Computed values

Within r2SCAN+rVV10, NaLi₂AcBi₂ (P3̄m1) (600 K) is found to have a κ_lat of 1.9 W m-1 K-1, a phonon thermal conductivity of the isotopically pure crystal of 1.9 W m-1 K-1, a lattice thermal conductivity including grain-boundary scattering (100 nm grains) of 1.4 W m-1 K-1, a lattice thermal diffusivity αL of 1.2 mm²/s, a CV per unit volume of 1.51 MJ/(m³ K) and a heat-capacity-weighted anharmonic phonon linewidth as a percentage of frequency of 4.3.

NbO(PO₄) (Pna2₁) (300 K) was studied in DFT (r2SCAN), where its κph ∥ a equals 1.5 W m-1 K-1, its κL along b equals 1.6 W m-1 K-1 and its c-axis lattice thermal conductivity equals 2.4 W m-1 K-1.